Simulation summary

- MnPtGe (space group P-6m2), Ag substituting for Pt, 1 in 12: GGA-PBEsol density of states within about 0.4 eV of the Fermi level 0.478 states/eV per atom, spin polarisation near the Fermi level -27.20 %, largest spin moment on one atom 3.587 μB
- Al6N2P3As (space group Cm): GGA-PBEsol formation energy -0.65 eV per atom
- Cu3PdPt2 (space group P4/mmm): r2SCAN+SOC density of states within about 0.2 eV of the Fermi level 0.827 states/eV per atom
- ZnCo2Zr (space group Fm-3m), neutral Zr-site vacancy, 32-atom supercell, elemental reference states: MACE-MPA-0 (machine-learned potential) formation energy 3.72 eV
- CdLiBO3(110) surface (space group P-1), slab thickness = 8.8 Å: r²SCAN calculated smallest direct gap 2.897 eV
- AlGa4In3Sb8 (space group Pm), neutral antisite In on the Ga sublattice (site 4 of 4), 32-atom supercell, elemental reference states: HSE (remark: doubtful: it includes the strain energy of another functional's geometry) formation energy 0.09 eV
- PtNbHfS6 (space group P3m1), neutral Pt self-interstitial, 36-atom supercell, elemental reference states: r2SCAN+rVV10 formation energy 0.75 eV
- Mo5Ta3 (space group I4mm): GGA-PBEsol density of states within about 0.2 eV of the Fermi level 0.492 states/eV per atom, shear modulus (Hill average) 104.1 GPa, Young's modulus (Hill average) 274.9 GPa, elastic constant C11 387.9 GPa, elastic constant C12 211.7 GPa, elastic constant C13 169.0 GPa